{"compound": "Sc2HfN3", "space_group": "C2/m", "system": "(1 0 -1) surface", "method": "r²SCAN", "work function [eV]": 1.99}
{"compound": "SrP2O6", "space_group": "P2_1/c", "method": "r²SCAN", "LTC in the direction of easiest heat flow at 300 K from the phonon Boltzmann equation at the r2SCAN level [W/m·K]": 2.72}